DFT results

According to hybrid DFT (HSE06), Mg₂AsN₃ (space group Cmc2₁) has a cell volume per atom of 12 Å3/atom.